Simulation summary

Si2N2O [Cmc21], vanadium (V, which isn't a vacancy) on Si's site, net spin 0 μB at charge +1 and 1 μB at charge 0 by DD-r2SCAN (remark: such barriers missed their lab check, and real ones can be far lower) → classical capture barrier from the configuration-coordinate curves (hole capture at charge 0) 0.35 eV, Marcus capture barrier (hole capture at charge 0) 0.31 eV
gaseous MoF5(hmds)⁺, doublet, cation of: (bis(trimethylsilyl)amido)pentafluoromolybdenum by ωB97X-D3(BJ) (remark: the ion is at best metastable) → zero-point energy 6.629 eV
Si(100)-(2×1):H (one H per dimer atom) after exchange of 6.8 H per nm² for F, one impact of a neutral 25 eV Ar atom, θ = 0°, impact point 0.1 Å from the uppermost Si atom, impact parameter 0.59 Å to an F at +1.5 Å and 0.10 Å to an Si at 0 Å relative to the top, T_s = 0 K, depth positive below the highest host atom, negative above by r2SCAN molecular dynamics (remark: one trajectory, not a mean) → distance from the projectile to its nearest atom (at 1.2 fs) 3.23 Å, distance from the projectile to its nearest atom (at 7.1 fs) 2.60 Å, distance from the projectile to its nearest atom (at 13.1 fs) 1.99 Å, distance from the projectile to its nearest atom (at 19.7 fs) 1.59 Å, distance from the projectile to its nearest atom (at 21.3 fs) 1.59 Å, distance from the projectile to its nearest atom (at 30.3 fs) 2.28 Å
α-aluminum oxide [R-3c], Sc substituting for Al (Sc_Al), charge +1, spin 1/2, about C1 symmetry, nucleus: O with 4 Al at 1.89 to 2.07 Å, 2.39 Å from the atom with the most spin by HSE06 → principal ¹⁷O hyperfine value (smallest in size) 12.0 MHz, principal ¹⁷O hyperfine value (middle in size) 12.1 MHz, principal ¹⁷O hyperfine value (largest in size) -123 MHz, core-polarization part of the isotropic ¹⁷O hyperfine coupling 37.7 MHz